First-principles data

Formula; System; Functional; Remark; Result
CH2C(CH)OH/Ir(111); -; r²SCAN+rVV10//rev-vdW-DF2; the same calculation in rev-vdW-DF2 missed its lab check; formation energy E_f with respect to gaseous CH4, H2O and H2 2.63 eV
free pair of neutral indium and tin atoms; energetically most favorable electronic state identified; scalar-relativistic r²SCAN; -; "E_HOMO at R = 1.4 Å -5.48 eV; E_HOMO at R = 1.5 Å -5.28 eV; E_HOMO at R = 1.6 Å -5.11 eV; E_HOMO at R = 1.8 Å -4.83 eV; E_HOMO at R = 2 Å -4.57 eV; E_HOMO at R = 2.2 Å -4.42 eV"
bare Ru(0001); "C atom (bonded to 3 H and Si; one of 3 alike) of intact adsorbed SiMe3(OMe), coverage 0.99 per nm²"; r²SCAN ΔSCF on r²SCAN+rVV10 geometries; not checked against measurements; initial-state part of the C 1s shift (relative to C bonded to 3 H and Si in gaseous SiMe3(OMe), after adding the adsorbate-free surface's work function) 1.69 eV
reduced-density amorphous InGaZnO4 (ρ = 5.53 g cm⁻³); Zn atom (bonded to 4 O at 1.91 to 2.12 Å), pristine structure from quench run 3; r²SCAN with semicore states; "such values missed their lab check; a learned potential made the glass"; ⁶⁷Zn NMR quadrupolar coupling parameter C_Q 22.8 MHz
Cu(111) (clean surface); "reaction Ru(EtCp)2 → C14H17Ru* + H* (by C-H scission; Ru(EtCp)2 = bis(ethylcyclopentadienyl)ruthenium) at a full inhibitor layer of 1,3-dimethylimidazol-2-ylidene (bound by IMe → C5H7N2* + ½ H2; 3.4 per nm²), 1.48 nm² supercell"; r²SCAN+rVV10; "not checked against measurements; an unconfirmed saddle; the inhibitors move aside, over an unknown barrier"; "ETS relative to the separated reactants 1.74 eV; transition-state energy relative to the adsorbed state 2.47 eV; ΔETS = ETS(with inhibitor) − ETS(without inhibitor), best site on each surface 1.78 eV"
hydroxylated (101) surface of α-cristobalite SiO2, 4.9 OH nm⁻², all single silanols; "reaction O-WF5* + SiH4 → O-WHF4* + SiH3F (ligand swap with a co-reactant; following O-H* + WF6 → O-WF5* + HF; the grafted W is bonded to one O of the surface), 1.63 nm² surface cell"; transition-state theory on r²SCAN+rVV10; not checked against measurements; "log10 r (r in s⁻¹ per free site), from the gas phase at 1 Torr and 100 °C -9.6; log10 r (r in s⁻¹ per free site), from the gas phase at 1 Torr and 200 °C -7.2; log10 r (r in s⁻¹ per free site), from the gas phase at 1 Torr and 300 °C -5.7; log10 r (r in s⁻¹ per free site), from the gas phase at 1 Torr and 400 °C -4.5; log10(k/s⁻¹) from the adsorbed state at 100 °C -3.6; log10(k/s⁻¹) from the adsorbed state at 200 °C -0.6"
conversion of one Mo(CH2CHCHCH2)3(g) with 3 CH3OH(g) to Mo(s), releasing 6 C2H4(g) and 3 HCHO(g); -; optB88-vdW//rev-vdW-DF2; this method missed its lab check, putting depositions too far uphill; "reaction energy (electronic) 3.45 eV; reaction free energy at 200 °C with each gas at 1 bar -1.14 eV; reaction free energy at 300 °C with each gas at 1 bar -1.97 eV; reaction free energy at 400 °C with each gas at 1 bar -2.80 eV"
amorphous In-Ga-Zn oxide (In:Ga:Zn = 1:1:2); "In atom (neighbours O at 2.10, 2.16, 2.17, 2.18, 2.23 and 2.30 Å; nearest metal Zn at 3.11 Å; 3.36 Å from the defect) at interstitial H (charge 0; as H on metal; nearest metals Zn at 1.7 Å, In at 1.8 Å, Zn at 2.7 Å, Ga at 3.3 Å and In at 3.4 Å)"; r²SCAN; "a learned potential made the glass; the structure isn't a minimum in HSE06; this method's Ga and In couplings were 30 to 70% too small in two measured radicals; the isotropic part lacks core polarization; this form is never the stable one in HSE06"; "isotropic ¹¹⁵In HFCC -75.1 MHz; principal ¹¹⁵In hyperfine coupling constant of least magnitude -74.2 MHz; A_mid(¹¹⁵In) (hyperfine principal value of intermediate magnitude) -74.9 MHz; principal hyperfine parameter Aii of ¹¹⁵In (largest in magnitude) -76.2 MHz"
3C-SiC; diffusion of interstitial N, path: the lowest for long-range travel, charge 0; PBEsol; "a rival form or path lies close; not checked against measurements"; "migration volume ΔVm = ∂Em/∂P -3.3 Å³; strain derivative of the migration barrier for biaxial strain in the (001) plane (tensile positive), minimum over orientations -66 meV/%; strain derivative of the migration barrier for biaxial strain in the (001) plane (tensile positive), maximum over orientations 307 meV/%; min. dE_m/dε over orientations (uniaxial stress ∥ [110], tensile ε > 0) -43 meV/%; max. dE_m/dε over orientations (uniaxial stress ∥ [110], tensile ε > 0) 237 meV/%"
uptake of one C6H8O7 molecule by [WO2(OH)2(H2O)2](aq) to produce [WO(C6H6O7)(OH)2](aq) with loss of 3 H2O; ligand, in any protonation state: citrate; ωB97M-V/SMD//B3LYP-D4 with 12 explicit outer waters; not checked against measurements, and ωB97M-V/SMD's mean absolute error on binding constants is 1.8 log units; "decadic logarithm of Keq at 25 °C 4.4; standard Gibbs free energy of reaction at 25 °C -25.1 kJ/mol"
Nd-doped tetragonal (P42/nmc) HfO2 with Nd on 6.25% of cation sites and compensating vacancies on 1.56% of O sites; +2% biaxial strain relative to the polar phase's (111) plane, lowest-energy orientation for this phase, one Hf30Nd2O63 SQS cell; r²SCAN; "not checked against measurements; the tetragonal cell is distorted, and is tetragonal only on average"; tr(ε∞)/3 4.64
bare Si(100), with buckled dimers (p(2×2)); "N atom (bonded to 2 C and Sn; N-C 1.44 to 1.46 Å, N-Sn 2.06 Å; one of 2 alike) of intact adsorbed Sn(NMe2)4, coverage 0.85 per nm²"; PBEsol ΔSCF on r²SCAN+rVV10 geometries; "not checked against measurements; at best metastable, as a reacted form is lower"; ΔBE(N 1s) relative to N bound to 2 C and Sn in TDMASn vapor -0.39 eV
free-standing Hf0.5Zr0.5O2 slab (parent phase: polar orthorhombic Pca21, orientation: (011), cation layers: 8); P along c, Hf and Zr ordered on alternate planes, adsorption of 1 × (Cl⁻ on the positive side, H⁺ on the negative side) per 37 Å²; r²SCAN on r²SCAN+rVV10 geometries; "not checked against measurements; sensitive to the arrangement of H"; E_vac at the face with positive polarisation charge referenced to E_vac at the face with negative polarisation charge 2.67 eV
aqueous S²⁻; "singlet; ligand, in any protonation state: sulfide"; ωB97M-V/SMD//B3LYP-D4 with no outer waters; -; IAO-derived charge q on the most negatively charged ligating atom -2 e
bismuth-doped 4H-SiC (P6_3mc) containing 1.0×10²¹ cm⁻³ of substitutional Bi_C (2.08% of that sublattice); periodic supercell, dopant charge state q = 0, h site next to 4 Si, undoped r2SCAN cell parameters, site point group 3m, SOC not included; LAK on r²SCAN geometries; "not checked against measurements; another form is close in energy, and other methods may prefer it; its carriers are neither clearly free nor bound; the valence band edge is ill-defined"; "calculated average energy of the dopant-induced band in the gap above Ev 0.27 eV; calculated onset of the in-gap impurity band (VBM set to zero) 0.04 eV; calculated energy above the VBM of the top of the impurity band in the bandgap 0.48 eV; in-gap impurity band (IB) occupancy 100 %; fraction of the in-gap impurity band localized on Bi 28 %; in-gap IB weight on the NN atoms of Bi 14 %"
Yb-doped wurtzite AlN with Yb on 25% of cation sites; zero stress, one Al36Yb12N48 special quasirandom structure (SQS), single-domain; HSE06; not checked against measurements; "elastic stiffness constant C11 301 GPa; elastic stiffness constant C12 137 GPa; elastic stiffness constant C13 123 GPa; elastic stiffness constant C33 258 GPa; elastic stiffness constant C44 95 GPa"